First-principles data

- monoclinic Nb<sub>2</sub>PdS<sub>6</sub> (C2/m), +2% axial strain in the [010] direction: HSE06+D3(BJ) (remark: doubtful) computed min. direct gap 0.740 eV
- monoclinic AsLiOSe (Cm): r²SCAN density 3.891 g/cm³, mean nearest-neighbour distance 1.953 angstrom, unit cell dimension a 5.546 angstrom, b-axis lattice constant 5.442 angstrom, c 5.018 angstrom, β angle of the conventional unit cell 94.66 deg
- hexagonal O<sub>3</sub>PbRh (P6<sub>3</sub>/mmc): r²SCAN (remark: doubtful: two programs disagree under PBEsol) E<sub>form</sub> -0.92 eV per atom
- monoclinic Hf<sub>3</sub>Mn<sub>2</sub>Si<sub>4</sub> (C2/m), +1.5% isotropic strain within the (001) plane: r²SCAN unit cell dimension a 9.786 angstrom, b-axis lattice constant 4.042 angstrom, c 7.469 angstrom, density 9.071 g/cm³, mean nearest-neighbour distance 2.421 angstrom, distance from manganese to the closest atom in its first coordination shell 2.255 angstrom
- monoclinic As<sub>4</sub>Ga<sub>5</sub>InP<sub>2</sub> (Pm), +2.4% isotropic strain within the (001) plane: HSE06 maximum distance from P to its first-shell neighbors 2.564 angstrom, strain perpendicular to the (001) plane -1.051 %
- orthorhombic Ni<sub>2</sub>Pd<sub>3</sub>PtSi<sub>3</sub> (Amm2), +0.75% isotropic strain within the (001) plane: revTPSS computed VBM–CBM gap 0.00 eV
- tetragonal CoNNbO (P4/nmm): HSE06 DOS within ~0.2 eV of E<sub>F</sub> 0.164 states/eV per atom
- cubic niobium diarsenide (NbAs<sub>2</sub>) (Pa-3): MACE-MPA-0 (machine-learned potential) structural energy difference relative to the C2/m form 527.9 meV/atom
- cubic CuNiPdPt (F-43m): PET-OMat-S (machine-learned potential) lowest optical-branch frequency at the BZ center (negative for an imaginary mode) 127.8 cm⁻¹
- D019 WCo3 (P63/mmc), +1.6% biaxial strain in the (10-10) plane: MS1 computed VBM–CBM gap 0.00 eV
- tetragonal C<sub>4</sub>CoFeMn<sub>2</sub> (I-4), with the lattice vectors of Mn<sub>2</sub>FeCoN<sub>4</sub>: r²SCAN DOS within ~0.2 eV of E<sub>F</sub> 0.544 states/eV per atom, spin polarisation of the electronic states near the Fermi level 3.68 %, largest atomic spin magnetic moment 1.285 Bohr magnetons
- tetragonal Pd<sub>4</sub>Ti<sub>3</sub> (I4/mmm): PET-OMat-S (machine-learned potential) E<sub>form</sub> -0.57 eV per atom
- rhombohedral CsLaOTe (R3m): HSE06 density 5.711 g/cm³, mean nearest-neighbour distance 2.942 angstrom, unit cell dimension a 4.119 angstrom, c 24.66 angstrom, average distance from the O site to its 3 nearest neighbors 2.525 angstrom
- Ru2Al3 (I4/mmm): r²SCAN mean atomic volume 13.5 Å³/atom
- monoclinic C<sub>4</sub>Ge<sub>2</sub>Si<sub>3</sub>Sn<sub>3</sub> (Cm), +1.6% isotropic strain within the (001) plane: LAK computed VBM–CBM gap 0.00 eV
- cubic Bi<sub>4</sub>La<sub>3</sub>Pt<sub>3</sub> (I-43d): r²SCAN computed VBM–CBM gap 0.00 eV
- trigonal Al<sub>4</sub>As<sub>5</sub>In<sub>2</sub>Sb (P3m1), +0.5% isotropic strain within the (0001) plane: PBEsol reciprocal of the direction-averaged inverse hole effective mass 0.198 m0, energy difference ΔE with respect to the unstrained lattice 0.521 meV/atom, half-trace of the in-plane stress tensor (compression negative) 0.663 GPa
- tetragonal Ag<sub>2</sub>NiO<sub>2</sub>Se<sub>2</sub>Sr<sub>2</sub> (I4/mmm): PBEsol+U DOS within ~0.2 eV of E<sub>F</sub> 0.015 states/eV per atom, largest atomic spin magnetic moment 1.755 Bohr magnetons
- orthorhombic CV<sub>3</sub> (Cmcm): PET-OMAD-S (machine-learned potential) bulk modulus K 241 GPa
- cubic Hg<sub>3</sub>MnSe<sub>4</sub> (P-43m), nonmagnetic calculation: HSE06 computed VBM–CBM gap 0.00 eV
- orthorhombic LaMoN<sub>3</sub> (Ama2): evGW0@r²SCAN computed VBM–CBM gap 1.89 eV
- triclinic C<sub>10</sub>H<sub>6</sub>F<sub>6</sub>N<sub>2</sub>O<sub>2</sub> (P-1): HSE06+D3(BJ) (remark: doubtful: it includes the strain energy of another functional's geometry) E<sub>form</sub> -0.72 eV per atom
- L12 Pt<sub>3</sub>Ti, uniaxially strained by -3% along [110], zero transverse strain: MEAM (force field) energy difference ΔE with respect to the unstrained lattice 17.87 meV/atom, uniaxial stress (tension positive) -13.15 GPa
- 1T-zirconium ditelluride (P-3m1): v2-sregTM DOS within ~0.2 eV of E<sub>F</sub> 0.273 states/eV per atom, average v<sub>F</sub> 4.021 10⁵ m/s